Crystal	Space group	Case	Theory	Remark	Result
anatase (titania)	-	Y_Ti–Y_Ti complex	hybrid DFT (HSE06)	the host may rearrange around Y_Ti–Y_Ti(+1)	transition level above valence band (+1/0) 0.89 eV; transition level below conduction band (+1/0) 2.75 eV
monoclinic hafnia	-	Si_Hf–Lu_Hf complex	PBE0	some electrons of Lu_Hf–Si_Hf(-2) may be the host's own	transition level above valence band (-1/-2) 5.39 eV
CaTe2O5	P21/c	Ni_Te, site multiplicity 4, Wyckoff letter e, coordinates 0.35 0.14 0.49	r²SCAN with HSE06 band edges	-	transition level above valence band (+2/+1) 0.79 eV; transition level below conduction band (+2/+1) 3.92 eV; transition level above valence band (+1/-1) 1.48 eV; transition level below conduction band (+1/-1) 3.24 eV; transition level above valence band (-1/-2) 2.37 eV; transition level below conduction band (-1/-2) 2.35 eV
TlVO(SO4)2	P212121	O vacancy, site 4a at 0.05 0.59 0.36	hybrid DFT (HSE06)	further charges may be stable	transition level above valence band (+2/+1) 1.49 eV; transition level below conduction band (+2/+1) 1.23 eV
Rb3GePSe7	P-1	As_Se, atomic position 2i: 0.04, 0.93, 0.69	hybrid DFT (HSE06)	-	transition level above valence band (+1/0) 0.76 eV; transition level below conduction band (+1/0) 1.73 eV; transition level above valence band (0/-1) 1.28 eV; transition level below conduction band (0/-1) 1.22 eV
ordered Cd0.8Zn0.2Te	R3m	Te_i	r²SCAN+rVV10 with HSE06 band edges	-	transition level above valence band (+1/0) 0.46 eV; transition level below conduction band (+1/0) 1.11 eV
Sc2S3 (scandium sesquisulfide)	P-1	F_S, atomic position 2i: 0.35, 0.22, 0.38	DD-RSH-CAM	-	transition level above valence band (+1/0) 2.60 eV; transition level below conduction band (+1/0) 0.04 eV
alpha-aluminum oxide	-	H_i–Cl_O complex	hybrid DFT (HSE06)	a lower state of Cl_O–H_i(+3) may be missing	transition level above valence band (+3/+2) 0.38 eV; transition level below conduction band (+3/+2) 7.73 eV
monoclinic BiSrO3	-	Va_Sr	r²SCAN with HSE06 band edges	further charges may be stable	transition level above valence band (0/-2) 0.56 eV; transition level below conduction band (0/-2) 0.64 eV
La3ZnAlS7	P63	S vacancy, site 6c at 0.1 0.58 0.27	r²SCAN with HSE06 band edges	further charges may be stable	transition level above valence band (+2/0) 2.10 eV; transition level below conduction band (+2/0) 1.21 eV
2H-molybdenum disulphide	-	Co_Mo	r²SCAN+rVV10 with HSE06 band edges	-	transition level above valence band (+1/0) 0.06 eV; transition level below conduction band (+1/0) 1.42 eV; transition level above valence band (0/-1) 0.67 eV; transition level below conduction band (0/-1) 0.80 eV; transition level above valence band (-1/-2) 1.00 eV; transition level below conduction band (-1/-2) 0.47 eV
pseudowollastonite (calcium metasilicate)	C2/c	Va_Ca, 4a (0, 0, 0)	hybrid DFT (HSE06)	-	transition level above valence band (-1/-2) 1.21 eV; transition level below conduction band (-1/-2) 5.33 eV